First-principles data

pyrite-type PbO₂(001) slab, 10.8 Å thick film / HSE06 / calculated minimum vertical band gap: 1.031 eV
Mg₂CdZnO₄(112̄0) slab (space group P3m1), 8.3 Å thick film / HSE06 / calculated minimum vertical band gap: 2.899 eV
Pb4S3Se (space group P21/m), (001) surface, 11.9 Å film / N12-SX / calculated minimum vertical band gap: 1.939 eV
SrGe₂As₂ (space group R3̄m), sheet, layer count 1 / HSEsol / calculated minimum vertical band gap: 1.186 eV
Ag₂HgSI₂(100) slab (space group Cmc2₁), 20.3 Å thick film / sX-LDA / calculated minimum vertical band gap: 2.271 eV
BaO(101̄0) slab (space group P6₃/mmc), 3.9 Å thick film / r²SCAN / calculated minimum vertical band gap: 2.307 eV; vs experiment: bulk BaO (NaCl type, Fm-3m): smallest direct gap 3.98 eV (single crystal, 2 K, direct gap at X point)
HfS₂ (space group R3̄m) / GW (G0W0@HSE06) / calculated minimum vertical band gap: 3.367 eV
Cu₂InAlTe₄(100) slab (space group I4̄2m), 12.2 Å thick film / WC / calculated minimum vertical band gap: 0.830 eV